Crystal & Symmetry & System & Theory & Remark & ¹³⁹La isotropic hyperfine coupling constant [MHz] & ¹³⁹La dipolar hyperfine term A$_{dip}$ (A∥ = A$_{iso}$ + 2A_dip) [MHz] \\
\hline
hexagonal lanthana & P$\bar{3}$m1 & Hf$_{La}$–Zr$_{La}$, charge +1, spin 1/2, about Cs symmetry, nucleus: La with 7 O at 2.36 to 2.79 Å, 6.49 Å from the atom with the most spin, mean of 2 alike & r2SCAN on HSE06 geometries & this charge is never the stable one; the isotropic part lacks core polarization & 13.9 & -0.29 \\